{"compound": "cubic europium platinum germanide EuPtGe", "space_group": "P2_13", "system": "(001) surface plane, 12.9 Å film", "method": "r²SCAN", "work function [eV]": 3.63}